DFT results

surface step Ir(CH₂CHCH₂)₂* + O* → Ir(CH₂CHCH₂)(CH₂CCH₂)* + OH* on the (211) face of iridium
functional: r²SCAN+rVV10//rev-vdW-DF2
remark: this method puts whole depositions too far uphill
reaction energy E_rxn, non-interacting separate adsorbates: -0.18 eV

Ca-doped tetragonal (P42/nmc) ZrO₂ with Ca on 3.12% of cation sites and compensating vacancies on 1.56% of O sites, in-plane lattice fixed to the polar phase's (111) plane at +2% biaxial strain, most stable orientation of this phase, one Zr₃₁CaO₆₃ special quasirandom structure
functional: r²SCAN+rVV10
remark: the tetragonal cell is distorted, and is tetragonal only on average
effective coordination number of Ca: 6.4
average bond distance of Ca to its bonded neighbors: 2.328 Å
effective coordination number of Zr: 6.4
average bond distance of Zr to its bonded neighbors: 2.147 Å
effective coordination number of O: 3.2
average bond distance of O to its bonded neighbors: 2.151 Å

adsorbate-free TiN(100) paired with non-crystalline SiO₂ bearing 4.1 OH per square nanometre, initial uptake of (1-ethyl-1,4-cyclohexadiene)(ethylbenzene)ruthenium after the inhibitor butanethiol (100 Pa; a layer with a one-molecule gap in each cell wherever it stays), gas-phase precursor at a pressure of 10 Pa
functional: transition-state theory on r²SCAN+rVV10 (no better than guessing on published processes)
remark: this method missed its lab check on sticking probabilities; first steps on ideal surfaces, not a film's selectivity; one patch of a glass that a learned potential made; the limits are for a further step that takes 1 s or no time; the reference surface relaxed to a lower form; the slab has a lower form; this approach missed its lab check on selectivity; uptake on SiO2 is rough; uptake on TiN(100) may be too low
lower limit of log10(uptake rate on TiN(100) / uptake rate on SiO₂) at 150 °C: -48.9
lower limit of log10(uptake rate on TiN(100) / uptake rate on SiO₂) at 250 °C: -40.3
lower limit of log10(uptake rate on TiN(100) / uptake rate on SiO₂) at 350 °C: -33.9
log10(r_TiN(100)/r_SiO₂) upper bound (150 °C): -44.5
log10(r_TiN(100)/r_SiO₂) upper bound (250 °C): -33.1
log10(r_TiN(100)/r_SiO₂) upper bound (350 °C): -26.4

clean Ru(0001) surface, Si atom (bonded to N and 3 C) of intact adsorbed SiMe3(NEt2), adsorbed at an areal density of 0.99/nm²
functional: PBEsol ΔSCF on r²SCAN+rVV10 geometries
remark: its lab check passed, but had no case like this; the hole is probably overscreened in this small cell
binding energy of the Si 2p3/2 photoemission line (zero at the Fermi level, calibrated using one measured line): 100.98 eV

baddeleyite-type hafnium oxide, W substituting for Hf, total magnetic moment 2 μB for q = -2 and 1 μB for q = -3, metastable configuration at q = -2
functional: DFT-r2SCAN
remark: one charge is never the lowest (negative U); the same atoms are lower as another defect; such energies were too low in their lab check
vertical defect-to-conduction-band transition energy, initial charge -3: 1.39 eV

α-quartz SiO2 (P3221), Hf on Si's site next to a vacancy of O, charge -1, spin 1/2, about C1 symmetry, nucleus: Si with 3 O at 1.68 Å and 1 Hf at 2.62 Å, 2.62 Å from the atom with the most spin
functional: PBEsol on HSE06 geometries
remark: a lower, rearranged state exists
spin-up minus spin-down electron count in the atom's Voronoi cell: 0.168 electrons

single palladium adatom on suspended monolayer HfSe₂ (1T polytype) without defects, adsorbed state, relaxed
functional: r²SCAN+rVV10
electrons lost by Pd according to Bader charge analysis: -0.15 e
Hirshfeld spin moment of Pd: 0.00 μ_B
net spin moment: 0 μ_B
minimum Pd–Se distance: 2.44 Å
minimum Pd–Hf distance: 2.90 Å

surface reaction Ta(N(CH₃)₂)(NH₃)(ads) → Ta(NH₃)(ads) + N(CH₃)₂(ads) on N-terminated ε-TaN(101̄1)
functional: optB88-vdW//rev-vdW-DF2
remark: the same calculation in rev-vdW-DF2 missed its lab check
forward activation barrier from the adsorbed reactant: 0.84 eV